Simulation summary

Crystal  Symmetry  Theory  Energy of formation [eV per atom]
Rb2Se3 (rubidium selenide)  Cmc21  r2SCAN+rVV10  -0.97
LiHfCuP2 (lithium hafnium copper phosphide)  P3m1  r²SCAN  -0.89
Rb2Cu5S6 (rubidium copper sulfide)  P-4m2  r²SCAN  -0.54
copper cobaltite (CuCo2O4)  I41/amd  r²SCAN  -1.19